formula & case & theory & remark & initial-state Zn 1s core-level shift (CLS) from the mean Zn binding energy in the defect-free film [eV] & initial-state Zn 1s core-level shift (CLS) from the same atom's binding energy in the pristine structure [eV] \\
\hline
amorphous In-Zn-O with In:Zn = 1:3 & Zn atom (bonded to 4 O; 3.37 Å from the defect) at interstitial H (charge -1; as a hydroxyl; nearest metals In at 2.6 Å, Zn at 2.7 Å, In at 2.7 Å, Zn at 2.9 Å and Zn at 2.9 Å) & DFT (r2SCAN) & not checked against measurements; a learned potential made the glass; it may ionize in a larger cell; metals trap two of the electrons, and in HSE06 such forms are almost never as stable as charge +1; includes a lasting rearrangement of the glass; without the cell's charged background, about 0.2 eV higher per unit of positive charge; with the core hole its sign may differ & 0.35 & 0.20 \\